an optimally tuned hybrid (PBE-based) gives Cs$_2$Te$_3$ (cesium telluride) (space group Cmc2$_1$, orthorhombic) a tuned share of exact exchange at short range of 34.1 % and a spread of the Wannier function that it's tuned on of 6.85 Å².